Simulation summary

| crystal | symmetry | case | theory | result |
|---|---|---|---|---|
| cubic MgO | Fm-3m | magnesium divacancy (V_Mg–V_Mg), charge -2, spin 1, about D2h symmetry | r²SCAN on HSE06 geometries | spin population summed over all Mg atoms -0.02 electrons; spin population summed over all O atoms 2.02 electrons |
| α-quartz SiO2 | P3221 | Mg on Si's site next to a vacancy of O, charge -1, spin 1/2, about C1 symmetry | PBEsol on HSE06 geometries | spin population summed over all Mg atoms 0.09 electrons; spin population summed over all O atoms 0.27 electrons; spin population summed over all Si atoms 0.64 electrons |
| beta-Si3N4 | P63/m | Mg on Si's site, charge 0, spin 1, about Cs symmetry | PBEsol on HSE06 geometries | spin population summed over all Mg atoms 0.00 electrons; spin population summed over all N atoms 1.99 electrons; spin population summed over all Si atoms 0.01 electrons |